Computed values

Formula & Space group & Case & Method & Remark & Result & measured \\
\hline
Nb5Mn4Ru & P4/mmm & (110) surface, 8.6 Å film & PBEsol & doubtful & DOS within ~0.2 eV of E$_F$ 0.915 states/eV per atom & - \\
Ag4Al5 & P-1 & (100) surface, 12.1 Å film & PBEsol & doubtful & DOS within ~0.2 eV of E$_F$ 0.371 states/eV per atom & - \\
(100)-oriented Zr$_3$Al$_2$ surface & No. 136 & slab thickness = 11.4 Å & HSE06 & - & DOS within ~0.2 eV of E$_F$ 0.862 states/eV per atom & - \\
CaLaPdAu & - & thin film exposing the (110) face, thickness ~10 Å, Ag replacing the outermost Au atoms & r²SCAN & - & DOS within ~0.2 eV of E$_F$ 0.789 states/eV per atom & - \\
YCo2Ge2 & I4/mmm & - & PBEsol & - & DOS within ~0.2 eV of E$_F$ 0.650 states/eV per atom & - \\
FePt$_3$ & No. 139 & - & PBEsol & - & DOS within ~0.2 eV of E$_F$ 1.106 states/eV per atom; Fermi velocity averaged over the Fermi surface 2.777 10⁵ m/s; spin polarization around the Fermi energy -7.35 %; maximum spin magnetic moment on a single atom 3.075 μ_B & FePt3 (Cu3Au type, Pm-3m): ordered moment = 3.3 μB (for Fe, atomically ordered, neutron diffraction) \\
Sr$_2$LaAg$_6$ & - & thin film exposing the (10$\bar{1}$0) face, ~14 Å thick ({11-20} of the parent hexagonal lattice), outermost Ag replaced by Cd & r²SCAN & - & DOS within ~0.2 eV of E$_F$ 0.633 states/eV per atom & - \\
NbS2 & P-6m2 & sheet, 2 layers & vdW-DF-C09 & - & DOS within ~0.2 eV of E$_F$ 0.859 states/eV per atom & - \\
(10$\bar{1}$0)-oriented SrAu$_2$AgZn$_2$ surface & No. 164 & slab thickness = 7.7 Å & optB88-vdW & - & DOS within ~0.2 eV of E$_F$ 0.307 states/eV per atom & - \\
(100)-oriented CaZn$_2$GaAl surface & No. 44 & slab thickness = 12.2 Å & PBEsol & doubtful & DOS within ~0.2 eV of E$_F$ 0.424 states/eV per atom & - \\
(111)-oriented Ni$_6$In$_2$C surface & No. 225 & slab thickness = 8.6 Å & HISS & - & DOS within ~0.2 eV of E$_F$ 0.365 states/eV per atom & - \\
(110)-oriented Ir$_3$Se$_2$Te$_4$ surface & No. 12 & slab thickness = 7.7 Å & N12 & - & DOS within ~0.2 eV of E$_F$ 0.568 states/eV per atom & - \\